HSE06 predicts that CdZn4SSe4 (R3m, #160) has a ΔEf of -0.85 eV per atom. r2SCAN+rVV10 predicts that W3Ru (Immm, #71) (remark: doubtful: it includes the strain energy of another functional's geometry) has a ΔEf of 0.16 eV per atom. PBEsol gives Al2B3P5 (Imm2, #44) a ΔEf of -0.31 eV per atom. PBEsol predicts that ZrIrAgAl (F-43m) has a ΔEf of -0.53 eV per atom. r2SCAN+rVV10+SOC gives In2GaAlSb4 (I-42m, #121) (remark: doubtful: it includes the strain energy of another functional's geometry) a ΔEf of -0.20 eV per atom. AM05 predicts that CdGeTeO6 (P312, #149) (remark: doubtful: it includes the strain energy of another functional's geometry) has a ΔEf of -1.21 eV per atom. PET-OMat-S (machine-learned potential) predicts that CsRbK2ZnP2 (R3m, #160) has a ΔEf of -0.39 eV per atom. HSE06 predicts that InGaNBi (Pm) (remark: doubtful: it includes the strain energy of another functional's geometry) has a ΔEf of 0.08 eV per atom. rVV10 gives orthorhombic copper germanate (Pmma, #51) (remark: not the ground state) a ΔEf of -1.28 eV per atom. PET-OMat-S (machine-learned potential) predicts that BeMgZn2Te4 (P-42m, #111) has a ΔEf of -0.52 eV per atom. HSE06 predicts that ScInO2 (P63/mmc, #194) has a ΔEf of -2.41 eV per atom. LDA predicts that Cs2PtF4Cl2 (I4/mmm, #139) (remark: doubtful: it includes the strain energy of another functional's geometry) has a ΔEf of -2.05 eV per atom. TM gives CrGa2Se4 (P-3m1, #164) (remark: doubtful: it includes the strain energy of another functional's geometry) a ΔEf of -0.51 eV per atom. LDA predicts that ZnCd2Al3Bi3Se3 (Cm) (remark: doubtful: it includes the strain energy of another functional's geometry) has a ΔEf of -0.24 eV per atom. RPA@r2SCAN predicts that delafossite cuprous aluminate (R-3m, #166) has a ΔEf of -2.38 eV per atom. PET-MAD-S 1.6+D3(BJ) (machine-learned potential) predicts that MgBeSe2 (I-42d, #122) has a ΔEf of -1.16 eV per atom. MACE-MPA-0 (machine-learned potential) gives ScYO2 (R-3m, #166) a ΔEf of -2.90 eV per atom. HSE06 predicts that TaNb2Au6Al3 (Cmmm, #65) has a ΔEf of -0.24 eV per atom. r2SCAN+D3(BJ) predicts that Ba2I3Br (P-4m2) has a ΔEf of -2.41 eV per atom. r2SCAN predicts that LaTaO4 (lanthanum tantalate) (C2/c, #15) has a ΔEf of -3.52 eV per atom. PBEsol predicts that CaPdAu4 (F-43m, #216) has a ΔEf of -0.39 eV per atom. LDA predicts that YMoO4 (C2/c) (remark: doubtful: it includes the strain energy of another functional's geometry) has a ΔEf of -3.06 eV per atom. PBEsol predicts that Ba2CN2BrCl (Cm, #8) has a ΔEf of -1.59 eV per atom. optPBE-vdW predicts that WHfSi2 (P21/m, #11) has a ΔEf of -0.29 eV per atom. r2SCAN predicts that L21 MnRu2Sn (remark: not the ground state) has a ΔEf of -0.20 eV per atom. HSE06 predicts that CdSiAsN (I212121) (remark: doubtful: it includes the strain energy of another functional's geometry) has a ΔEf of -0.21 eV per atom. PBEsol predicts that SrAg2SiTe4 (I222, #23) has a ΔEf of -0.44 eV per atom. mBEEF gives CuHg2InTe4 (Cm, #8) a ΔEf of -0.29 eV per atom. rVV10 gives Li2ReBr2Cl4 (P-1, #2) (remark: not the ground state) a ΔEf of -1.29 eV per atom. HSE06 gives Nb2W2RuC5 (P3m1) (remark: doubtful: it includes the strain energy of another functional's geometry) a ΔEf of -0.05 eV per atom. HSE06 gives GeNb3C3Sn (Pmm2, #25) (remark: doubtful: it includes the strain energy of another functional's geometry) a ΔEf of 0.23 eV per atom. MACE-MPA-0 (machine-learned potential) predicts that Mg4ZnSSe4 (R3m, #160) has a ΔEf of -1.17 eV per atom.